DFT results

Formula & Space group & Case & Functional & Remark & Result & lab value \\
\hline
Pb2SnRuO6 & P4/mmm & - & WC & - & spin polarization near E_F 9.96 % & - \\
MnFePtCo & P4mm & - & DFT-PBE & doubtful & spin polarization near E_F -47.40 % & - \\
MoAg6 & Fm-3m & - & DFT-PBEsol & - & spin polarization near E_F -6.63 % & - \\
Co4FePt3 & I4/mmm & +3% biaxial strain in (001), no Poisson relaxation & DFT-PBEsol & doubtful & spin polarization near E_F -71.75 %; ΔE vs. the undeformed cell 35.10 meV per atom & - \\
CoMn & R-3m & - & DFT-PBEsol & doubtful: the cells may be in different spin or electronic states, so their differences needn't come from the stated change & spin polarization near E_F -2.19 % & - \\
cubic perovskite SrVO3 & - & under biaxial strain of -0.5% in the (110) plane & DFT (LDA) & doubtful & spin polarization near E_F 7.78 %; maximum atom-resolved spin moment 0.207 μB & - \\
SmCo2Al3 & P6/mmm & under biaxial strain of +1.5% in the (0001) plane & DFT-r2SCAN & - & spin polarization near E_F 24.51 %; maximum atom-resolved spin moment 5.304 μB & - \\
Mn2FeTe3 & R-3c & - & DFT-PBEsol & doubtful & spin polarization near E_F -38.75 % & - \\
BaCaMn2Bi4 & P4mm & under biaxial strain of -1% in the (100) plane & DFT-PBE & not the ground state & spin polarization near E_F -11.66 %; maximum atom-resolved spin moment 3.792 μB & - \\
Zr2WVSe8 & - & free-standing 2D crystal & DFT-PBEsol & - & spin polarization near E_F 15.76 %; maximum atom-resolved spin moment 1.117 μB & - \\
Sr2ZrRuO6 & Amm2 & at 2 GPa & DFT-PBEsol & - & spin polarization near E_F 11.55 % & - \\
FePdNiPt & P4/mmm & - & WC & - & spin polarization near E_F -58.36 %; maximum atom-resolved spin moment 3.095 μB & - \\
cubic Mo4GaSe8 & - & - & DFT-PBE & doubtful: the smearing may have much effect on the result & spin polarization near E_F -29.75 %; maximum atom-resolved spin moment 0.236 μB & - \\
AgCuCoGe & F-43m & at 10 GPa & DFT-PBEsol & doubtful & spin polarization near E_F -20.15 %; maximum atom-resolved spin moment 0.437 μB & - \\
KCuVN2 & P-4m2 & under biaxial strain of -1% in the (001) plane & DFT (LDA) & doubtful & spin polarization near E_F -4.92 %; maximum atom-resolved spin moment 0.137 μB & - \\
MnGaGe & P4/nmm & under biaxial strain of +0.5% in the (100) plane & DFT-PBE & doubtful & spin polarization near E_F -12.97 % & - \\
NaNi2 & Fd-3m & - & DFT-PBEsol & - & spin polarization near E_F -20.52 %; Voigt–Reuss–Hill shear modulus 57.28 GPa; Hill-averaged Young's modulus 144.0 GPa; elastic stiffness constant C11 166.1 GPa; elastic stiffness constant C12 65.07 GPa; elastic stiffness constant C44 62.27 GPa & - \\
cubic calcium ruthenium trioxide & - & - & DFT-PBE & - & spin polarization near E_F -4.83 %; maximum atom-resolved spin moment 0.980 μB & - \\
W2VN3 & P-6 & - & DFT-PBEsol & doubtful & spin polarization near E_F 6.86 %; maximum atom-resolved spin moment 0.145 μB & - \\
K2ReF4Cl2 & P4/mmm & - & DFT-r2SCAN & - & spin polarization near E_F -2.44 %; maximum atom-resolved spin moment 3.186 μB & - \\
LiLaRu2O6 & P4/mmm & - & DFT-PBE & doubtful & spin polarization near E_F 12.48 % & - \\
Co3Pt2Mn & P4/mmm & - & DFT-PBEsol & - & spin polarization near E_F -7.19 %; maximum atom-resolved spin moment 2.180 μB & - \\
cubic nickelous oxide & - & under biaxial strain of -1.2% in the (001) plane & DFT-PBE & not the ground state & spin polarization near E_F -4.45 %; mean in-plane stress (negative in compression) -1.921 GPa & - \\
Co2SiO4 & Fd-3m & -1.5% biaxial strain in the (001) plane & DFT (LDA) & - & spin polarization near E_F -99.59 %; maximum atom-resolved spin moment 2.594 μB & unstrained Co2SiO4 (olivine, Pnma): ordered moment 3.86 μB (single crystal, for Co, 2.5 K, Co1 site (0,0,0), total moment, single-crystal neutron diffraction) \\